Calculated properties

monoclinic HfO2 (P21/c), Lu on Hf's site next to Sn on Hf's site, charge +1, spin 1, about C1 symmetry, nucleus: O with 3 Hf at 2.14 to 2.21 Å and 1 O at 2.26 Å, 4.52 Å from the atom with the most spin | DFT-HSE06 | p-projected spin magnetization within the atom's PAW sphere 0.507 electrons